First-principles data

Formula	Symmetry	System	Method	Result	expt.
Ga7InSe6S2	P3m1	-	PET-OMAD-S+D3(BJ) (machine-learned potential)	elastic modulus C44 15.24 GPa; Poisson's ratio (Voigt–Reuss–Hill average) 0.252	-
fluorite CdF2	Fm-3m	-2.25% uniaxial strain along [111]	HSE	calculated E_g 5.16 eV	unstrained CdF2 (cubic fluorite, Fm-3m): band gap = 8.0 eV
Ba2N2H	C2/c	-	HSE	calculated E_g 0.00 eV	-
Ni2CoSc3	P4/mmm	-	HSE	calculated E_g 0.00 eV	-